Simulation summary

DD-PBE0 on HSE06 geometries gives chromium incorporated on the aluminum sublattice (Cr_Al) in wurtzite aluminum nitride (P63mc) (charge 0, spin 3/2, about Cs symmetry) a net spin magnetization summed over all Al sites of 0.09 electrons, a net spin magnetization summed over all Cr sites of 2.79 electrons and a net spin magnetization summed over all N sites of 0.11 electrons.